Calculated properties

* 3R-indium monoselenide, ultrathin sheet, 3 monolayers: MACE-MPA-0+D3(BJ) (machine-learned potential) cleavage energy 0.29 J/m²
* InSe3 [P1], sheet, 1 layer: PET-OMat-S+D3(BJ) (machine-learned potential) cleavage energy 0.34 J/m²
* Ti2PS2 [#166], ultrathin sheet, 3 monolayers: rVV10 cleavage energy 0.50 J/m²
* tin ditelluride [#166], ultrathin sheet, 2 monolayers: rev-vdW-DF2 cleavage energy 0.43 J/m²
* SnZnS2 [#8], ultrathin sheet, thickness 1 layer: r²SCAN+D3(BJ) cleavage energy 0.40 J/m²
* TiTe5 [#63], ultrathin sheet, 2 monolayers: r²SCAN+D3(BJ) cleavage energy 0.33 J/m²
* CoC4N2H8O4 [#12], ultrathin sheet, 2 monolayers: rVV10 (remark: doubtful: two programs disagree under rVV10) cleavage energy 0.51 J/m²
* Bi4Sb2Se4Te5 [#8], ultrathin sheet, thickness 1 layer: HSE06+D3 cleavage energy 0.23 J/m²
* Hf2ZrTiTe8 [#12], ultrathin sheet, thickness 1 layer: r²SCAN+rVV10 cleavage energy 0.33 J/m²
* NbW2Mo2S10 [#8], ultrathin sheet, thickness 1 layer: rVV10 cleavage energy 0.49 J/m²
* B2S2O9 [C2], sheet, 3 layers: r²SCAN+D4 cleavage energy 0.21 J/m²
* HfZrTaS6 [#149], ultrathin sheet, thickness 1 layer: rVV10 cleavage energy 0.41 J/m²
* calcium iodide [#166], ultrathin sheet, 2 monolayers: HSE06+D3 cleavage energy 0.11 J/m²
* CaTlI3 [#11], ultrathin sheet, thickness 1 layer: r²SCAN+rVV10 cleavage energy 0.23 J/m²
* CaPS3 [#12], ultrathin sheet, 2 monolayers: PET-MAD-S 1.6+D3(BJ) (machine-learned potential) cleavage energy 0.24 J/m²
* V2Pt3Se5Te5 [#8], ultrathin sheet, thickness 1 layer: r²SCAN+D3(BJ) cleavage energy 0.46 J/m²